Compound; Case; Functional; Remark; Nuclear quadrupole interaction constant C_Q(¹¹⁵In) [MHz]
low-density amorphous InGaZnO4 (5.53 g/cm³); "In atom (bonded to 5 O; 3.93 Å from the defect) at an O vacancy (charge +2; the missing O was bonded to 3 Ga and 1 Zn; nearest metals Ga at 2.1 Å, Zn at 2.3 Å, Ga at 2.4 Å, Ga at 2.4 Å and Ga at 3.1 Å)"; LAK on r²SCAN geometries; "such values missed their lab check, which had only other elements; a learned potential made the glass"; 76